First-principles data

[DFT (r2SCAN)] AgPt9Mn2 (P4/mmm, no. 123): largest spin moment within a sphere = 4.07 μB
[r2SCAN+rVV10] AgKCl4 (C2/c, no. 15): electron mass (at 12° from a) = 4.5 m_e, electron mass (along b) = 14 m_e, electron mass (at 12° from the normal to the ab plane) = 16 m_e
[DFT (r2SCAN)] In2IrSr (Cmcm, no. 63): wavelength (dip in reflectance) = 400 nm, reflectance (dip in reflectance) = 44 %
[r2SCAN+U+rVV10] TlCu(SO4)(OH) (P21/m): electrons per atom (filled shells, H 1s) = 0.3, band centre from the valence band top (filled shells, H 1s) = -6.31 eV, electrons per atom (filled shells, S 3p) = 1.2, band centre from the valence band top (filled shells, S 3p) = -6.39 eV, electrons per atom (filled shells, O 2p) = 4.9, band centre from the valence band top (filled shells, O 2p) = -3.35 eV
[DFT (r2SCAN)] AuPtScY (F-43m, no. 216): energy of formation = -1.05 eV per atom
[DFT (r2SCAN)] Pt4MgCa (F-43m, no. 216): electrons per atom (filled shells, Pt 5d) = 9.1, band centre from the Fermi level (filled shells, Pt 5d) = -3.40 eV
[DFT (r2SCAN)] SnInZn4 (F-43m, no. 216): energy of formation = 0.15 eV per atom
[r2SCAN+U+rVV10 shifted to the HSE06 gap] AuFe2RbBr8 (P-1, no. 2): theoretical onset above band gap = 0.01 eV, onset of direct absorption at 10 per μm = 2.57 eV, direct absorption at 589 nm = 0.00 per μm, efficiency of an ideal solar cell 0.5 μm thick by direct absorption = 15.1 %